1. PtBa₃Se₂ in #71: r2SCAN+rVV10 mean on site force constant (Ba) 64 N/m, mean on site force constant (Pt) 39 N/m, mean on site force constant (Se) 62 N/m
2. W₂NiLi₂O₈ in #2: r2SCAN+U mean on site force constant (Li) 57 N/m, mean on site force constant (Ni) 176 N/m, mean on site force constant (W) 805 N/m, mean on site force constant (O) 268 N/m
3. AlYSe₃ in #36: r2SCAN+rVV10 mean on site force constant (Y) 131 N/m, mean on site force constant (Al) 161 N/m, mean on site force constant (Se) 114 N/m
4. BiSbO₃ in #58: r2SCAN+rVV10 mean on site force constant (Bi) 269 N/m, mean on site force constant (Sb) 301 N/m, mean on site force constant (O) 181 N/m